First-principles data

Compound; Space group; System; Theory; Result
dinickel silicide; #62; +3% uniaxial strain along [100]; DFT-PBEsol; "average DOS within approximately ±0.4 eV of the Fermi level 0.395 states/eV per atom; strain-induced change in total energy 3.987 meV/atom; uniaxial normal stress (compression negative) 3.368 GPa"
VW3Se8; #156; -; DFT (LDA); "average DOS within approximately ±0.4 eV of the Fermi level 0.235 states/eV per atom; spin polarisation near the Fermi level -6.94 %; maximum local spin moment 0.335 μB"